DFT results

* orthorhombic CuSbTe (Pnma, No. 62), (100) face, film thickness 12.8 Å: HSEsol IP 4.6 eV
* Fe2Ni3Cu (P4/mmm), (110) surface, 5.3 Å film: r2SCAN surface energy σ 2.4 J/m2
* cubic MgRh₃B (Pm3̄m, No. 221): PET-OMAD-S (machine-learned potential) arithmetic mean of the Voigt and Reuss shear moduli 96.13 GPa, Hill-averaged Young's modulus 247.2 GPa, elastic modulus C11 385.7 GPa, elastic modulus C12 95.30 GPa, elastic modulus C44 72.52 GPa, Poisson's ratio νH in the Hill approximation 0.285
* CaOBr, Se substituting for Br in a sheet, 1 in 8: PBEsol (remark: doubtful) WF 6.7 eV
* monoclinic ordered Sn₀.₂₅Si₀.₇₅ (Pm, No. 6), substitutional bismuth impurity at the tin site (site 3 of 3), substituted fraction x = 1/6: TASK electronic density of states near the Fermi level (within about 0.4 eV) 0.169 states/eV per atom
* RbNbS3 (Cmc21), (110) surface, 12.2 Å film: AM05 (remark: doubtful: the cells may differ in a second way, such as a distortion that only some of them made, so their differences needn't come from the stated change) calculated bandgap energy 0.3 eV
* hexagonal SrIn₅ (P6/mmm, No. 191), (101̄0) face, film thickness 4.5 Å: HSE06 calculated bandgap energy 0.0 eV
* Ba2CaRuO6 (Fm-3m): LDA (remark: not the ground state) net magnetization 0.1 μ_B/atom
* CoPt2 (I4/mmm): HSE03 net magnetization 0.9 μ_B/atom
* GaAl3P3As (P3m1), (11-20) surface, 7.8 Å film: r2SCAN calculated bandgap energy 2.2 eV
* tetragonal Ca₂LaCu (P4mm, No. 99), (110) face, film thickness 10.2 Å: PBEsol WF 2.9 eV
* tetragonal Sr₂ZnO₂I₂ (I4/mmm, No. 139), isolated sheet, 2-layer slab: rVV10 electron affinity χ 4.0 eV
* Sb6SSe3Te5 (P1), neutral Te interstitial, 30-atom cell, from the pure elements: TM (remark: doubtful: it includes the strain energy of another functional's geometry) formation energy 1.2 eV
* La6GeSe5 (C2/m), (010) surface, 12.8 Å film: HISS electronic density of states near the Fermi level (within about 0.2 eV) 0.463 states/eV per atom
* monoclinic Na₂ScSbSe₄ (P2/m, No. 10), substitutional tin impurity at the antimony site, substituted fraction x = 1/4: HSE06 (remark: doubtful) net spin magnetic moment per cell 0.000 Bohr magnetons, largest on-site spin moment 0.000 Bohr magnetons
* tetragonal K₂TiSnO₆ (P4mm, No. 99), substitutional zirconium impurity at the titanium site, substituted fraction x = 1/4: r²SCAN+rVV10 electronic density of states near the Fermi level (within about 0.4 eV) 0.456 states/eV per atom, spin polarization near the Fermi level -74.52 %, net spin magnetic moment per cell 7.996 Bohr magnetons, largest on-site spin moment 0.578 Bohr magnetons
* Y2Pt8P (Cm), neutral O interstitial, 33-atom cell: r2SCAN electronic density of states near the Fermi level (within about 0.4 eV) 0.405 states/eV per atom
* YScCu2O4 (C2/m): BEEF-vdW calculated bandgap energy 2.6 eV
* Cd4HgS5 (Imm2): WC (remark: without LO-TO splitting) highest Γ-point phonon frequency 301 cm-1
* cubic BaMg₃ (Fm3̄m, No. 225): PET-MAD-S 1.6 (machine-learned potential) atomic volume 31 Å^3/atom
* rhombohedral MgCd₃STe₃ (R3m, No. 160), (112̄0) face, film thickness 4.5 Å: PET-OMat-S (machine-learned potential) surface energy σ 0.2 J/m2
* A15 V₃Pd (Pm3̄n, No. 223), substitutional sodium impurity at the vanadium site, substituted fraction x = 1/24: r2SCAN substitution energy 2.8 eV
* tetragonal Ca₉In₄ (I4/m, No. 87), (101) face, film thickness 14.7 Å: PBEsol electronic density of states near the Fermi level (within about 0.2 eV) 0.781 states/eV per atom
* tetragonal Ta₅W₄Cu (P4/mmm, No. 123): PBEsol electronic density of states near the Fermi level (within about 0.2 eV) 0.799 states/eV per atom, arithmetic mean of the Voigt and Reuss shear moduli 72.65 GPa, Hill-averaged Young's modulus 198.3 GPa, elastic modulus C11 347.8 GPa, elastic modulus C12 212.7 GPa, elastic modulus C13 183.2 GPa
* TiAu2Al (Fm-3m), Cu substituting for Au, 1 in 16: r²SCAN+rVV10+SOC electronic density of states near the Fermi level (within about 0.4 eV) 0.516 states/eV per atom
* triclinic HgGa₂S₂Se₂ (P1, No. 1), substitutional indium impurity at the mercury site, substituted fraction x = 1/5: HSE06 calculated largest gap near EF 1.968 eV, calculated HOMO-LUMO energy gap ΔEHL 0.000 eV
* hexagonal Zr₆VSb₂ (P6̄2m, No. 189): HSE06 formation energy from the elements -0.5 eV per atom
* tetragonal Ir₃Zn (I4/mmm, No. 139), (100) face, film thickness 9.6 Å: r²SCAN+D3(BJ) electronic density of states near the Fermi level (within about 0.2 eV) 0.909 states/eV per atom
* rhombohedral VTa₂NbC₄ (R3̄m, No. 166), (112̄0) face, film thickness 4.6 Å: r2SCAN electronic density of states near the Fermi level (within about 0.2 eV) 0.538 states/eV per atom
* tetragonal Co₃Si (I4/mcm, No. 140): r2SCAN (remark: doubtful) formation energy from the elements -0.2 eV per atom
* V2AlC MAX phase (P63/mmc), Mn substituting for V, 1 in 16: AM05 electronic density of states near the Fermi level (within about 0.4 eV) 0.591 states/eV per atom
* cubic AuAl₇ (Fm3̄m, No. 225): HSE06 (remark: doubtful) electronic density of states near the Fermi level (within about 0.4 eV) 0.304 states/eV per atom